With HSE06, we obtain for H_i in zinc blende SiGe (an ordered alloy, charge 0, spin 1/2, about C3v symmetry, nucleus: Si with 4 Ge at 2.40 to 2.41 Å, 6.11 Å from the atom with the most spin, mean of 3 alike) (remark: this charge is never the stable one; probably depends on the cell's size; sensitive to the k-mesh; the isotropic part lacks core polarization) a Si-29 contact hyperfine constant of -3.01 MHz and a silicon-29 dipolar hyperfine coupling constant (A∥ − A_iso)/2 of -1.54 MHz.